According to LAK ΔSCF on r2SCAN geometries, a Zn atom (with a share of the trapped electrons; neighbours O at 1.93 and 1.97 Å; nearest metal Zn at 2.37 Å; 1.53 Å from the defect) at an O vacancy with one H 3.2 Å away (charge -1; as H on metal; the missing O was bonded to 4 Zn; the metals nearest to the vacant site are Zn at 1.5 Å, Zn at 1.6 Å, Zn at 2.0 Å, Zn at 2.7 Å and Zn at 3.2 Å) in amorphous oxide of In and Zn in the atomic ratio 1:3 (remark: not checked against measurements; a learned potential made the glass; it may ionize in a larger cell; metals trap two of the electrons, and in HSE06 such forms are almost never as stable as charge +1; without the cell's charged background, about 0.2 eV higher per unit of positive charge) has a Zn 2p XPS binding energy shift vs. the mean over Zn atoms in the defect-free film of 0.17 eV. According to LAK ΔSCF on r2SCAN geometries, a Zn atom (with a share of the trapped electrons; neighbours O at 1.95 and 1.97 Å; H at 1.61 Å; nearest metal In at 2.63 Å; 1.61 Å from the defect) at an O vacancy holding one H (charge -1; as H on metal; the missing O was bonded to 2 In and 2 Zn; nearest metals Zn at 1.8 Å, Zn at 2.0 Å, In at 2.1 Å, In at 2.6 Å and Zn at 3.8 Å) in amorphous InGaZnO4 (a-InGaZnO4) (remark: not checked against measurements; a learned potential made the glass; it may ionize in a larger cell; metals trap two of the electrons, and in HSE06 such forms are almost never as stable as charge +1; without the cell's charged background, about 0.2 eV higher per unit of positive charge) has a Zn 2p XPS binding energy shift vs. the mean over Zn atoms in the defect-free film of -0.05 eV. At the HSE06 ΔSCF on r2SCAN geometries level, a Zn atom (with a share of the trapped electrons; neighbours O at 1.93, 2.02 and 2.12 Å; nearest metal Zn at 2.51 Å; 2.54 Å from the defect) at interstitial H (charge -1; as a hydroxyl; nearest metals Zn at 2.5 Å, Ga at 2.5 Å, Zn at 2.5 Å, Ga at 2.7 Å and Zn at 3.0 Å) in amorphous InGaZnO_x (In/Ga/Zn molar ratio 1/3/6) (remark: not checked against measurements; a learned potential made the glass; metals trap two of the electrons, and in HSE06 such forms are almost never as stable as charge +1; includes a lasting rearrangement of the glass; without the cell's charged background, about 0.2 eV higher per unit of positive charge) shows a Zn 2p XPS binding energy shift vs. the mean over Zn atoms in the defect-free film of -0.04 eV. At the HSE06 ΔSCF level, a Zn atom (bonded to 3 O at 1.97 to 2.06 Å and 1 Zn at 2.79 Å; 1.8 Å from the defect's centre; 5.6 Å into the amorphous InGaZn4O7 from the interface) at an O vacancy (charge 0; 5.5 Å into the amorphous InGaZn4O7 from the interface) in a stack of HfO2 on InGaZn4O7 (both amorphous) (remark: atoms' shifts narrowly missed their lab check; one small model of the interface) shows a core-level shift (CLS) of Zn 2p from its mean binding energy inside the pristine (defect-free) amorphous InGaZn4O7 of -0.15 eV. According to r2SCAN ΔSCF, a Zn atom (neighbours O at 1.98, 2.00, 2.02 and 2.02 Å; nearest metal Zn at 2.91 Å) in amorphous InGaZnO_x (In/Ga/Zn molar ratio 1/1/2) (non-defective cell, melt-quench realization 8) (remark: not checked against measurements; a learned potential made the glass) has a Zn 2p XPS binding energy shift vs. the mean over Zn atoms in the defect-free film of 0.39 eV. According to LAK ΔSCF on r2SCAN geometries, the nearest metal to an H on metal at interstitial H (charge -1) in amorphous InGaZnO_x (In/Ga/Zn molar ratio 1/2/1) (remark: not checked against measurements; a learned potential made the glass; without the cell's charged background, about 0.2 eV higher per unit of positive charge; most sites include a lasting rearrangement of the glass; most sites probably have a lower form) has a ΔE_B(Zn 2p) relative to the Zn average in the defect-free film (minimum of 12 Zn sites) of -0.47 eV, a XPS binding-energy shift of Zn 2p from the zinc average in the defect-free film (highest value among 12 sites where the probed atom is Zn) of 0.48 eV, a site-averaged zinc 2p core-electron binding energy shift (ΔCEBE) for the 9 sites bonded to 3 oxygen and 1 hydrogen atoms, relative to the zinc mean in the defect-free film of -0.02 eV and a site-averaged zinc 2p core-electron binding energy shift (ΔCEBE) for the 3 sites bonded to 4 oxygen and 1 hydrogen atoms, relative to the zinc mean in the defect-free film of -0.09 eV. According to r2SCAN ΔSCF, a Zn atom (neighbours O at 1.84, 1.92 and 1.93 Å; nearest metal Zn at 2.79 Å; 2.15 Å from the defect) at an O vacancy (charge +2; the missing O was bonded to 2 In and 2 Zn; nearest metals Zn at 2.2 Å, In at 2.5 Å, Zn at 2.6 Å, In at 2.6 Å and Zn at 3.3 Å) in amorphous oxide of In and Zn in the atomic ratio 1:2 (remark: not checked against measurements; a learned potential made the glass; without the cell's charged background, about 0.2 eV higher per unit of positive charge) has a Zn 2p XPS binding energy shift vs. the mean over Zn atoms in the defect-free film of 0.86 eV. According to r2SCAN ΔSCF, Al on Zn's site next to N on Se's site in zinc-blende ZnSe [F-43m] (charge 0, atom: Zn with 1 N at 2.02 Å and 3 Se at 2.53 to 2.55 Å, 2.0 Å from the defect) (remark: such values missed their lab check, which had only other elements) has a change in zinc 2p binding energy from its perfect-crystal value of -0.12 eV, an initial-state Zn 2p binding-energy shift with respect to the pristine crystal of -0.23 eV and a ΔE_B(Zn 2p) due to final-state effects (vs. the pristine host) of 0.11 eV. According to r2SCAN ΔSCF, a Zn atom (with a share of the trapped electrons; neighbours O at 2.00, 2.00 and 2.09 Å; nearest metal Zn at 2.43 Å; 2.25 Å from the defect) at interstitial H (charge -1; as a hydroxyl; nearest metals Zn at 2.2 Å, Zn at 2.4 Å, Zn at 2.4 Å, Zn at 2.4 Å and Zn at 2.8 Å) in amorphous oxide of Ga and Zn in the atomic ratio 1:5 (remark: not checked against measurements; a learned potential made the glass; it may ionize in a larger cell; metals trap two of the electrons, and in HSE06 such forms are almost never as stable as charge +1; includes a lasting rearrangement of the glass; without the cell's charged background, about 0.2 eV higher per unit of positive charge) has a Zn 2p XPS binding energy shift vs. the mean over Zn atoms in the defect-free film of -0.57 eV. At the HSE06 ΔSCF level, a Zn atom (bonded to 3 O at 2.00 to 2.05 Å and 1 Zn at 2.78 Å; 1.7 Å from the defect's centre; 1.4 Å into the amorphous InGaZn4O7 from the interface) at an O vacancy (charge 0; 2.2 Å into the amorphous InGaZn4O7 from the interface) in a stack of amorphous Al2O3 on amorphous InGaZn4O7 (remark: atoms' shifts narrowly missed their lab check; one small model of the interface) shows a core-level shift (CLS) of Zn 2p from its mean binding energy inside the pristine (defect-free) amorphous InGaZn4O7 of 0.41 eV. According to r2SCAN ΔSCF, a Zn atom (neighbours O at 1.94, 1.94, 1.99 and 2.03 Å; nearest metal Ga at 2.93 Å) in amorphous oxide of Ga and Zn in the atomic ratio 2:1 (non-defective cell, melt-quench realization 3) (remark: not checked against measurements; a learned potential made the glass) has a Zn 2p XPS binding energy shift vs. the mean over Zn atoms in the defect-free film of -0.29 eV. At the r2SCAN ΔSCF level, a Zn atom (neighbours O at 1.99, 2.01 and 2.06 Å; H at 1.56 Å; nearest metal Zn at 3.03 Å; 1.56 Å from the defect) at an O vacancy holding two H (charge 0; as two H on metals; the missing O was bonded to 3 In and 1 Zn; nearest metals In at 2.0 Å, In at 2.1 Å, Zn at 2.5 Å, In at 2.6 Å and Zn at 3.2 Å) in amorphous InGaZnO_x (In/Ga/Zn molar ratio 2/1/3) (remark: not checked against measurements; a learned potential made the glass) shows a Zn 2p XPS binding energy shift vs. the mean over Zn atoms in the defect-free film of -0.16 eV.